Simulation summary

According to r²SCAN+rVV10, the band of the bend of OH bonded to B (mixed with the B-O stretch of OH bonded to B; the lower in wavenumber of 2 such; one mode per cell) at the reacting site before the step B-O-H* + HfCl4 → B-O-HfCl3* + HCl (earlier: BCl3 binds at O-H and loses Cl as HCl, then H2O replaces the grafted group's Cl with OH, releasing HCl (twice)) on hydroxylated (101) face of α-cristobalite SiO₂ with 4.9 OH nm⁻² present as single silanols (cell area 1.6 nm²) has a relative contribution of the named vibration to the band of 60 %. At the HSE06 + one-dimensional multiphonon theory level, Au_Mg in magnesia (total magnetic moment 2 μB for q = +1 and 1 μB for q = 0) (remark: the spin is unsure; the carrier changes its orbital on the way; from an extrapolated curve; other routes probably dominate; such values missed their lab check badly, and real capture can be far faster) shows a σn (direct multiphonon, 300 K, q = +1) of 1.9e-23 cm², a σn (direct multiphonon, 150 K, q = +1) of 5.9e-24 cm², a σn (direct multiphonon, 450 K, q = +1) of 1.9e-22 cm², a nonradiative electron capture coefficient at 300 K, direct multiphonon emission, for a center initially in charge state +1 of 3.7e-16 cm³/s and an Eσ for electron capture near 300 K, initial charge state q = +1 of 0.11 eV.